First-principles data

triclinic Ge2 O4 S2 Sn1 (P1)
functional: r2SCAN meta-GGA
E_f: -1.23 eV/atom

monoclinic ordered HfSnS2.5Se1.5 (Pm)
functional: r²SCAN+rVV10
remark: doubtful: it includes the strain energy of another functional's geometry
E_f: -1.10 eV/atom

HfTaNbC3 (I4mm)
functional: revPBE
E_f: -0.78 eV/atom

WMoSi4 (Cmme)
functional: rev-vdW-DF2
remark: doubtful: it includes the strain energy of another functional's geometry
E_f: -0.32 eV/atom

ScSbSeTe2 (R3m)
functional: DFT-LDA
remark: doubtful: it includes the strain energy of another functional's geometry
E_f: -0.68 eV/atom

ullmannite-type PdSbSe
functional: DFT (PBE)
remark: doubtful: it includes the strain energy of another functional's geometry
E_f: -0.33 eV/atom

tetragonal Ta5Sb4 (tantalum antimonide) (I4/m)
functional: revPBE
remark: doubtful: it includes the strain energy of another functional's geometry
E_f: -0.06 eV/atom

hexagonal TiPdGe (titanium palladium germanide) (P-62m)
functional: PET-MAD-S 1.6 (machine-learned potential)
E_f: -0.71 eV/atom